OsSbS in P21/c by r²SCAN+rVV10 → V/N 18.5 Å^3/atom
NaGeN in P6_3mc by r2SCAN → formation energy from the elements -0.23 eV per atom